Computed values

Formula  System  Functional  Remark  ¹⁷O C_Q [MHz]
amorphous In-Ga-Zn oxide (In:Ga:Zn = 2:2:1)  O atom (bonded to 4 In; 3.54 Å from the defect) at interstitial H (charge +1; as a hydroxyl; nearest metals In at 2.3 Å, In at 2.6 Å, In at 2.7 Å, In at 2.7 Å and Ga at 3.0 Å)  HSE06 on r²SCAN geometries  such values missed their lab check; a learned potential made the glass; includes a lasting rearrangement of the glass  1.67
a-Ga-Zn-O (cation ratio Ga:Zn = 1:5)  O atom (bonded to 4 Zn; 2.76 Å from the defect) at interstitial H (charge -1; as H on metal; nearest metals Zn at 1.6 Å, Zn at 1.7 Å, Zn at 2.2 Å, Zn at 2.8 Å and Zn at 3.2 Å)  HSE06 on r²SCAN geometries  such values missed their lab check; a learned potential made the glass; usually not the lowest form at this charge; includes a lasting rearrangement of the glass  3.15